First-principles data

crystal & case & functional & remark & quadrupole coupling C_Q of ¹⁷O [MHz] \\
\hline
InGaZnO4 with an amorphous structure & O atom (bonded to 1 In and 3 Ga; 2.56 Å from the defect) at interstitial H (charge -1; as H on metal; nearest metals In at 1.8 Å, In at 1.8 Å, Ga at 2.7 Å, Ga at 3.1 Å and In at 3.2 Å) & HSE06 on r2SCAN geometries & such values missed their lab check; a learned potential made the glass; usually not the lowest form at this charge & 1.97 \\